Formula  Space group  Theory  Calculated smallest direct gap [eV]
Be2 S1 Se4 Zn3  No. 119  GW (G₀W₀@r2SCAN)  3.349
Hg1 S1 Se3 Zn3  No. 6  GLLB-SC  1.272